Computed values

We ran PBEsol ΔSCF on r2SCAN+rVV10 geometries on a surface Zr atom (bonded to 6 O, and to O of the adsorbate; 1.4 Å below the adsorbate-free surface's top heavy atom) beside intact adsorbed MoO2Cl2 on clean m-ZrO₂(-111) (coverage 0.75 per nm²) (remark: its lab check passed, but had no case like this; its calibration, in a metal, may not carry over; at best metastable, as a reacted form is lower; less sure for a transition metal in a compound) and found that its EB(Zr 3d5/2) (adsorbate-free surface E_vac = 0, calibrated to one experimental line) is 186.35 eV.